First-principles data

According to r2SCAN+rVV10, scheelite-type HfGeO4 has a formation energy from the elements of -2.9 eV/atom.
According to r2SCAN meta-GGA, Sc6Mg2B8F [P3m1] has a formation energy from the elements of -1.0 eV/atom.
According to HSE06 hybrid DFT, YCrO4 [I41/amd] has a formation energy from the elements of -2.6 eV/atom.
At the HSE06 hybrid DFT level, rhombohedral InBi8Ag7Cs16Br48 [#148] shows a formation energy from the elements of -1.2 eV/atom.